DFT results

Q: What does HISS + transition-state theory with a kT/h prefactor give for an O vacancy near the interface of HfO2 on Ge(001) (0.4 Å into the amorphous HfO2 from interface 1, the upper (001) face of Ge against HfO2, total charge +2, reaction: H in the O vacancy + H on a nearby anion → the vacancy + H2) (remark: one path at one site in one model; not checked against measurements)?
A: The log10 of the zero-point-energy-corrected forward reaction frequency in Hz (s⁻¹) at 125 °C is -7.5 and the log10 of the zero-point-energy-corrected forward reaction frequency in Hz (s⁻¹) at 400 °C is 1.1.